With MACE-MPA-0 (machine-learned potential), we obtain for CaBi2O6 (P-31m) a Voigt–Reuss–Hill shear modulus of 35.76 GPa, a VRH-averaged elastic modulus E of 93.43 GPa, an elastic stiffness constant C11 of 180.1 GPa, an elastic stiffness constant C12 of 102.0 GPa, an elastic stiffness constant C13 of 45.70 GPa and an elastic stiffness constant C33 of 77.00 GPa.